Computed values

Calculations on LiTeO$_3$F in C2/m, No. 12 with HSE06+D3(BJ) yield a highest zone-centre vibration of the computed cell of 921.0 cm⁻¹.
Calculations on Fr$_2$Tl$_3$InCl$_6$ in Amm2, No. 38 with DFT (r2SCAN) (remark: doubtful: the cells may differ in a second way, such as a distortion that only some of them made, so their differences needn't come from the stated change) yield a highest zone-centre vibration of the computed cell of 160.9 cm⁻¹.
With DFT (r2SCAN), we obtain for La2AlGaO6 in R-3 a highest zone-centre vibration of the computed cell of 745.7 cm⁻¹.
Calculations on Sr$_3$PN in Cm, No. 8 with hybrid DFT (HSE06) yield a highest zone-centre vibration of the computed cell of 383.2 cm⁻¹.
With DFT (r2SCAN), we obtain for CrGaNb$_2$O$_8$ in C2/m, No. 12 a highest zone-centre vibration of the computed cell of 905.6 cm⁻¹ and a largest spin moment on one atom of 2.533 μB.
With MACE-MPA-0 (machine-learned potential), we obtain for RbNaTiO3 in Cmcm a highest zone-centre vibration of the computed cell of 765.0 cm⁻¹.
Calculations on Ba2Ac2O4IBr in Amm2 with MACE-MPA-0 (machine-learned potential) yield a highest zone-centre vibration of the computed cell of 506.4 cm⁻¹ and an energy of mixing from BaAcO2I and BaAcO2Br in the I4mm structure of 8.025 meV/atom.
With MACE-MPA-0 (machine-learned potential), we obtain for TiCo2Ni in Cmmm a highest zone-centre vibration of the computed cell of 290.4 cm⁻¹.
Calculations on TlCdInI$_3$Br$_3$ in P1, No. 1 with hybrid DFT (HSE06) yield a highest zone-centre vibration of the computed cell of 161.8 cm⁻¹ and an energy of mixing from TlCdInBr6 and TlCdInI6 in the P312 structure of 1.869 meV/atom.
With r2SCAN+D3(BJ), we obtain for Cu$_2$TeI$_2$Br$_4$ in P$\bar{1}$, No. 2 a highest zone-centre vibration of the computed cell of 201.7 cm⁻¹ and an energy of mixing from Cu2TeBr6 and Cu2TeI6 in the R-3 structure of 4.218 meV/atom.
With MACE-MPA-0 (machine-learned potential), we obtain for rock-salt CrN a highest zone-centre vibration of the computed cell of 369.1 cm⁻¹.
With hybrid DFT (HSE06), we obtain for MgHg2ZnTe4 in Pmm2 a highest zone-centre vibration of the computed cell of 247.7 cm⁻¹.
With DFT-LDA, we obtain for Ag$_3$AuTeSe in R3, No. 146 a highest zone-centre vibration of the computed cell of 215.0 cm⁻¹.
Calculations on Rb$_2$MnGeS$_4$ in I$\bar{4}$2m, No. 121 (at the lattice parameters of Rb$_2$MnSnS$_4$) with DFT (PBEsol) yield a highest zone-centre vibration of the computed cell of 374.8 cm⁻¹ and a largest spin moment on one atom of 4.220 μB.
Calculations on ordered AlTe$_{0.25}$Se$_{0.75}$At in P1, No. 1 with r2SCAN+D3(BJ) yield a highest zone-centre vibration of the computed cell of 407.3 cm⁻¹ and an energy of mixing from AlSeAt and AlTeAt in the C2/m structure of 5.825 meV/atom.
With hybrid DFT (HSE06), we obtain for LaPt3Al2 in P6/mmm a highest zone-centre vibration of the computed cell of 425.1 cm⁻¹.